Task: estimate the r²SCAN result for the SiO2/Si(001) interface with a Si dangling bond backed by two Si and one O (model 3) (0.7 Å into the Si from interface 2, total charge -1, reaction: Si-H → bare Si + H in a nearby bond) (remark: one path at one site in one model; more than one step, with one saddle converged; the products have a lower arrangement; only H's modes are counted, with one too many at the saddle; the same calculation in HSE06 missed its lab check).
Answer: zero-point energy correction to the forward activation energy, with hydrogen -0.018 eV, zero-point energy correction to the forward activation energy, with deuterium -0.013 eV, zero-point energy correction to the reverse barrier for hydrogen -0.005 eV, zero-point contribution to the barrier of the back reaction with deuterium -0.003 eV, ZPE(final state) − ZPE(initial state), H isotope -0.013 eV and ZPE correction to ΔE_rxn with D in place of H -0.010 eV